First-principles data

Within DFT-HSE06, TaSiGe2 in No. 115 (remark: doubtful: it includes the strain energy of another functional's geometry) is found to have an energy of mixing from SiGe and TaGe in the F-43m structure of 188.3 meV/atom.
Ta3SiGe4 in No. 215 was studied in DFT-HSE06 (remark: doubtful: it includes the strain energy of another functional's geometry), where its energy of mixing from SiGe and TaGe in the F-43m structure equals 119.6 meV/atom.